Simulation summary

Cu3GaIr4Os2Ta2S16 (I-42m)
functional: HSE06 hybrid DFT
computed band gap: 1.07 eV

MnZrGeN3 (P-1, #2)
functional: r2SCAN meta-GGA
volume: 12.6 Å³/atom

nickel gallium aluminum sulfide (Ni2GaAlS5) (Pmma, #51)
functional: r²SCAN+rVV10
net moment: 0.00 μB/atom

Ba-W-Cu compound BaWCu2 (R-3m, #166)
functional: r2SCAN meta-GGA
volume: 23.4 Å³/atom